- monoclinic hafnium dioxide in P2₁/c, monoclinic, Si substitutional on Hf neighboring a Nb substitutional on Hf, charge 0, C1 symmetry, local vibrational mode: the highest of 2, mainly a stretch of O-Si: DFT-r2SCAN squared amplitude of the normalised mass-weighted eigenvector on one O atom at a distance of 1.64 Å from the defect Si 0.74, proportion of the vibrational mode's kinetic energy localised on the silicon of the defect 0.18, squared amplitude of the normalised mass-weighted eigenvector on one O atom at a distance of 1.71 Å from the defect Si 0.04
- zinc-blende indium(III) phosphide in F4̄3m, cubic, interstitial H atom neighboring a P vacancy defect, charge 0, C2v symmetry, local vibrational mode: the highest of 3, an asymmetric In-H-In stretch: DFT-r2SCAN (remark: the cell may be too small; may depend on the cell's size and k-points) proportion of the vibrational mode's kinetic energy localised on the hydrogen of the defect 0.99, angle between ⟨110⟩ and the displacement of the defect H atom 1 °
- A-type lanthanum(III) oxide, Si substitutional on La neighboring a F substitutional on O, charge +2, at a 6-fold site of O, Cs symmetry, local vibrational mode: the 2nd highest of 4: DFT-r2SCAN proportion of the vibrational mode's kinetic energy localised on the silicon of the defect 0.47, highest single-atom kinetic energy fraction of the mode among 3 O neighbors at 1.65 Å from the defect Si atom 0.33, kinetic energy distribution (KED) fraction for the 2nd most contributing of 3 O atoms located 1.65 Å from the defect Si 0.15, proportion of the vibrational mode's kinetic energy carried by an O neighbour 1.65 Å away from the Si of the defect (3rd greatest share of 3 such neighbours) 0.03, angle between the c axis and the displacement of the defect Si atom 89 °
- diamond-cubic Ge in Fd-3m, P on Ge's site next to P on Ge's site, at the measured lattice, charge 0, D3d symmetry, local vibrational mode: the 2nd highest of 2, shared by the defect's P and P, 2-fold degenerate: DFT-r2SCAN (remark: the cell may be too small; may depend on the cell's size and k-points) mode KE fraction on one Ge at 2.35 Å from defect P (5th highest of 6 values) 0.04, mode KE fraction on one Ge at 2.35 Å from defect P (6th highest of 6 values) 0.04
- rhombohedral perovskite lanthanum aluminum oxide, Si substitutional on Al neighboring a N substitutional on O, charge +4, C1 symmetry, local vibrational mode: the 5th highest of 5 found about its light atoms: DFT-r2SCAN proportion of the vibrational mode's kinetic energy localised on the nitrogen of the defect 0.45, squared amplitude of the normalised mass-weighted eigenvector on one O atom at a distance of 1.45 Å from the defect N 0.17, squared amplitude of the normalised mass-weighted eigenvector on one O atom at a distance of 1.47 Å from the defect N 0.12, proportion of the vibrational mode's kinetic energy localised on the silicon of the defect 0.08, highest single-atom kinetic energy fraction of the mode among 3 O neighbors at 1.60 Å from the defect Si atom 0.08, kinetic energy distribution (KED) fraction for the 2nd most contributing of 3 O atoms located 1.60 Å from the defect Si 0.04
- wurtzite GaN in P63mc, S on N's site next to a vacancy of N, charge 0, Cs symmetry, local vibrational mode: the 3rd highest of 3, in a phonon gap: DFT-r2SCAN (remark: the structure may be metastable in r2SCAN) proportion of the vibrational mode's kinetic energy localised on the sulfur of the defect 0.59, higher of the kinetic energy distribution (KED) fractions for the 2 gallium atoms 2.28 Å from the defect's sulfur 0.08, fraction of the mode's kinetic energy on a Ga atom 2.28 Å from the defect's S atom (smaller fraction of 2 such atoms) 0.07, mode KE fraction on one Ga (2.38 Å from defect S) 0.04, angle between the c axis and the displacement of the defect S atom 18 °
- α-aluminium oxide, La substitutional on Al neighboring a C substitutional on Al, charge -2, C1 symmetry, local vibrational mode: the 2nd highest of 2, mainly a stretch of O-C: DFT-r2SCAN proportion of the vibrational mode's kinetic energy localised on the carbon of the defect 0.42, squared amplitude of the normalised mass-weighted eigenvector on one O atom at a distance of 1.45 Å from the defect C 0.24, squared amplitude of the normalised mass-weighted eigenvector on one O atom at a distance of 1.41 Å from the defect C 0.05, angle between the c axis and the displacement of the defect C atom 77 °
- cubic yttrium(III) oxide in Ia3̄, cubic, Si substitutional on Y neighboring a F substitutional on O, charge +2, C1 symmetry, local vibrational mode: the 2nd highest of 4: DFT-r2SCAN proportion of the vibrational mode's kinetic energy localised on the silicon of the defect 0.46, highest single-atom kinetic energy fraction of the mode among 3 O neighbors at 1.69 Å from the defect Si atom 0.24, kinetic energy distribution (KED) fraction for the 2nd most contributing of 3 O atoms located 1.69 Å from the defect Si 0.12, proportion of the vibrational mode's kinetic energy carried by an O neighbour 1.69 Å away from the Si of the defect (3rd greatest share of 3 such neighbours) 0.06, squared amplitude of the normalised mass-weighted eigenvector on one O atom at a distance of 1.68 Å from the defect Si 0.05, angle between ⟨111⟩ and the displacement of the defect Si atom 11 °
- zinc-blende GaAs in F-43m, N on As's site next to interstitial H, charge 0, C3v symmetry, local vibrational mode: the 4th highest of 4: DFT-r2SCAN proportion of the vibrational mode's kinetic energy localised on the nitrogen of the defect 0.83, proportion of the vibrational mode's kinetic energy localised on the hydrogen of the defect 0.06, squared amplitude of the normalized mass-weighted eigenvector on a Ga atom 2.05 Å from the defect N, largest of 3 such values 0.03, 2nd highest kinetic energy distribution (KED) fraction among the 3 gallium atoms 2.05 Å from the defect's nitrogen 0.03, fraction of the mode's kinetic energy on a Ga atom 2.05 Å from the defect's N atom (3rd largest fraction among 3 such atoms) 0.03, angle between ⟨111⟩ and the displacement of the defect N atom 0 °
- cubic scandium(III) oxide in Ia3̄, cubic, interstitial H atom neighboring an O vacancy defect, charge 0, C1 symmetry, local vibrational mode: the highest of 2: DFT-r2SCAN (remark: the H fills the vacancy) proportion of the vibrational mode's kinetic energy localised on the hydrogen of the defect 0.99, angle between ⟨110⟩ and the displacement of the defect H atom 14 °
- 4H-carborundum in P6₃mc, hexagonal, interstitial F atom neighboring a Mg substitutional on Si, 4H polytype, charge -1, C1 but nearly Cs symmetry, local vibrational mode: the highest of 6 found about its light atoms, mainly a stretch of C-F: DFT-r2SCAN (remark: the structure changed as it relaxed; further local modes may be missing) proportion of the vibrational mode's kinetic energy localised on the fluorine of the defect 0.50, mode KE fraction on one C (1.43 Å from defect F) 0.41, proportion of the vibrational mode's kinetic energy localised on the magnesium of the defect 0.02, angle between the c axis and the displacement of the defect F atom 5 °
- molybdenite (molybdenum(IV) sulfide) in P6₃/mmc, hexagonal, F substitutional on S neighboring a C substitutional on S, 2H polytype, at the measured lattice, charge -1, Cs symmetry, local vibrational mode: the 4th highest of 4, in a phonon gap: DFT-r2SCAN proportion of the vibrational mode's kinetic energy localised on the fluorine of the defect 0.21, higher of the kinetic energy distribution (KED) fractions for the 2 molybdenum atoms 1.99 Å from the defect's carbon 0.18, fraction of the mode's kinetic energy on a Mo atom 1.99 Å from the defect's C atom (smaller fraction of 2 such atoms) 0.17, mode KE fraction on one Mo (1.94 Å from defect C) 0.13, proportion of the vibrational mode's kinetic energy localised on the carbon of the defect 0.03, angle between the c axis and the displacement of the defect F atom 89 °
- 3C-gallium(III) phosphide, O substitutional on P neighboring an O substitutional on P, charge +2, C2v symmetry, local vibrational mode: the 2nd highest of 6 found about its light atoms, shared by the defect's O and O: DFT-r2SCAN E_kin(atom)/E_kin(mode) for the other of the two O atoms in the defect 0.37, KE(O)/KE(mode) for one of the defect's two O atoms 0.37, mode KE fraction on one Ga (1.99 Å from defect O) 0.02, displacement angle θ relative to ⟨110⟩ (other O of the two in the defect) 0 °